First-principles data

With LDA, we obtain for ordered Si0.5Ge0.5 (P6_3/mmc, #194) (remark: doubtful: it includes the strain energy of another functional's geometry) an energy relative to the Cm structure of 272.2 meV/atom.

With MS2, we obtain for 2H-SiC (P63mc) (remark: doubtful: it includes the strain energy of another functional's geometry) an energy relative to the Cm structure of -928.0 meV/atom.

With LDA, we obtain for B2 ZrCu (remark: doubtful: it includes the strain energy of another functional's geometry) an energy relative to the Cm structure of 35.32 meV/atom.